DFT results

compound; space group; theory; net spin moment μS from a spin-orbit calculation [μB per formula unit]
Ti3Te5; P-1, No. 2; r²SCAN+rVV10; 1.22
AuBa2; C2/m, No. 12; r²SCAN+rVV10; 0.13
AuRhBa4; C2/c, No. 15; r²SCAN+rVV10; 0.35
SnFe6Si; P4/mmm, No. 123; r2SCAN; 14.90
AuAg3Ba6; P2_1/m, No. 11; r2SCAN; 0.58